CsRbMgPb in Ama2
functional: r2SCAN shifted to the HSE06 gap
long-wavelength index of refraction: 3.46
high-frequency dielectric constant: 11.9
n at 589 nm: 2.44
long-wavelength refractive-index anisotropy: 0.677
birefringence (λ = 589 nm): 0.915
threshold energy for direct absorption of 1 per micrometer: 0.69 eV